DFT results

r2SCAN+U predicts that quadruple perovskite Mn4Cu3LaO12 has a color coordinate L* of 54, an a* coordinate in CIELAB color space of 0.00, a CIELAB b* of -10 and a C* value in CIELAB color space of 10.

r2SCAN+U gives TaNiBa2O6 (space group No. 225) a color coordinate L* of 26, an a* coordinate in CIELAB color space of -7, a CIELAB b* of -15 and a C* value in CIELAB color space of 17.

DFT-r2SCAN predicts that Al2Pd5Si (space group No. 55) has a color coordinate L* of 77, an a* coordinate in CIELAB color space of -1, a CIELAB b* of 3 and a C* value in CIELAB color space of 4.

DFT-r2SCAN gives BiGa3Au4Sr2 (space group No. 115) a color coordinate L* of 82, an a* coordinate in CIELAB color space of -1, a CIELAB b* of 8 and a C* value in CIELAB color space of 8.